Calculations on CsCeCoS3 (#63) with r2SCAN+rVV10 yield a Ce local moment of -0.61 Bohr magnetons and a Co local moment of 2.19 Bohr magnetons.
Calculations on PuMn2 (R-3m) with DFT (r2SCAN) yield a Pu local moment of 5.08 Bohr magnetons.
With DFT (r2SCAN), we obtain for Ce2OSe2 (Ibam) a Ce local moment of 0.93 Bohr magnetons and an O local moment of -0.03 Bohr magnetons.
Calculations on Ce3UO8 (#166) with r2SCAN+U yield a U local moment of 0.88 Bohr magnetons.
Calculations on La14YMg (Amm2) with DFT (r2SCAN) yield an Y local moment of -0.06 Bohr magnetons.
With DFT (r2SCAN), we obtain for CrPa8S17 (#12) a Cr local moment of 2.94 Bohr magnetons.
Calculations on Rb4CePu3S8 (R-3m) with r2SCAN+rVV10 yield a Ce local moment of 0.99 Bohr magnetons and a Pu local moment of 4.76 Bohr magnetons.
Calculations on Cs2PuB2O7 (#15) with DFT (r2SCAN) yield a Pu local moment of 1.72 Bohr magnetons.
Calculations on Cs3PbNp3S8 (R-3m) with r2SCAN+rVV10 yield a Np local moment of 3.20 Bohr magnetons.
With DFT (r2SCAN), we obtain for LaCe3Ac4N8 (#166) a Ce local moment of 0.54 Bohr magnetons.
With DFT (r2SCAN), we obtain for Cs2EuV4O12 (#123) a Eu local moment of 6.49 Bohr magnetons and a V local moment of 0.08 Bohr magnetons.
Calculations on UNBr (#166) with r2SCAN+rVV10 yield a U local moment of 1.59 Bohr magnetons and a N local moment of -0.12 Bohr magnetons.
With DFT (r2SCAN), we obtain for Co3Ga (Immm) a Ga local moment of -0.04 Bohr magnetons.
Calculations on KAgInBr6 (P312) with r2SCAN+rVV10 yield an Ag local moment of 0.29 Bohr magnetons and a Br local moment of 0.09 Bohr magnetons.
Calculations on ScHf3Zn8 (#156) with DFT (r2SCAN) yield a Sc local moment of 0.48 Bohr magnetons.
With DFT (r2SCAN), we obtain for BaCa6Mg2 (#12) a Ba local moment of 0.09 Bohr magnetons.